tetragonal potassium lanthanum iodide KLaI4 (P4/mmm, No. 123) by r2SCAN (remark: doubtful: two programs disagree under PBEsol) -> theoretical energy band gap 2.0 eV